Computed values

Q: What does HSE06 give for a regular C-C bond with added 2 H near the interface of SiO2 on the polar faces of 4H-SiC (model 4) (1.1 Å into the 4H-SiC from interface 1, the Si face, (0001), of 4H-SiC against SiO2) (remark: one site in one model; this method missed its lab check)?
A: The Fermi contact term of the C1̄3 hyperfine interaction on the highest-spin-density atom, charge state -1 is 215.7 MHz.